* gaseous MoCp2⁺, quartet, cation of: bis(cyclopentadienyl)molybdenum: ωB97X-D3(BJ) zero-point energy correction 4.651 eV
* one Nb atom on free-standing monolayer h-BN with a single B vacancy whose 3 rim atoms are replaced by O, at the transition state for passing through: r2SCAN+rVV10 shortest Nb-N distance 2.35 Å, sheet deformation energy 7.61 eV
* gas-phase reaction MoCl5 + Si(NH2)3 → MoCl4 + SiCl(NH2)3, second reactant: a molecular model of a K centre, which is a threefold Si with an unpaired electron; surface modeled: silicon nitride: PW6B95-D3(BJ)//ωB97X-D3(BJ) (remark: not checked against measurements; the pair has a much lower bound form, so the molecule may stay on the site instead) ΔH of reaction at 298 K -314.9 kJ mol⁻¹
* Nb4AlC3 [P63/mmc], r2SCAN structure: PBEsol specific Sharvin conductance, (0001) plane 0.234 ×10¹⁵ S/m², specific Sharvin conductance, (10-10) plane 0.369 ×10¹⁵ S/m², specific Sharvin conductance, (11-20) plane 0.376 ×10¹⁵ S/m², specific Sharvin conductance, (10-11) plane 0.369 ×10¹⁵ S/m²
* HN(CH3)2 on Ni(111): rev-vdW-DF2 (remark: this method missed its lab check on binding energies) Gibbs free energy change on adsorption (harmonic) at 200 °C and 10 Pa 0.11 eV, Gibbs free energy change on adsorption (harmonic) at 300 °C and 10 Pa 0.37 eV, Gibbs free energy change on adsorption (harmonic) at 400 °C and 10 Pa 0.62 eV
* bare copper(111), bis(cyclopentadienyl)ruthenium adsorbed on a full inhibitor layer of ethanol (bound by EtOH → C2H5O* + ½ H2; 4.7 per nm²), less one molecule per cell,, 1.48 nm² cell: transition-state theory on r2SCAN+rVV10 (remark: not checked against measurements; with estimated vibrations) Arrhenius E_des for intact molecular desorption at 250 °C 0.61 eV, lg(A/s⁻¹) for desorption of the undissociated molecule, T = 250 °C 16.3, log10(k_des/s⁻¹) for molecular desorption at 150 °C 9.0, log10(k_des/s⁻¹) for molecular desorption at 250 °C 10.4, log10(k_des/s⁻¹) for molecular desorption at 350 °C 11.3
* reaction Ir(acac)3* + H* → Ir(acac)2* + Hacac* on Ir(111), Hacac: acetylacetone (enol), acac: acetylacetonate: rev-vdW-DF2 (remark: this method puts whole depositions too far uphill) reaction energy with each species adsorbed separately -0.90 eV
* non-crystalline InGaZnO4, O atom (bonded to 1 In, 1 Ga and 2 Zn at 1.84 to 2.51 Å), defect-free, quenched sample 8: HSE06 on r2SCAN geometries (remark: such values missed their lab check; a learned potential made the glass) ¹⁷O C_Q 2.74 MHz